VRhGe (space group F-43m, No. 216) / DFT (r2SCAN) (remark: doubtful) / directional harmonic mean hole mass ⟨1/mh*⟩⁻¹ 0.515 m₀
Cd3ZnIn2 (space group P4/mmm) / DFT (PBEsol) (remark: without LO-TO splitting) / maximum zone-center phonon frequency (no LO-TO splitting) 134 cm-1
BAl2P3 (space group Immm, No. 71) / hybrid DFT (HSE06) / electronic DOS in a window of about ±0.2 eV centered on the Fermi energy 0.303 states/eV per atom
SrCaLa4In2N2 (space group I4/mmm, No. 139), ε_[110] = +3.6%, uniaxial / OFR2 / electronic DOS in a window of about ±0.2 eV centered on the Fermi energy 0.459 states/eV per atom / E(ε) − E(0) 10.25 meV/atom / uniaxial stress (tension positive) 3.478 GPa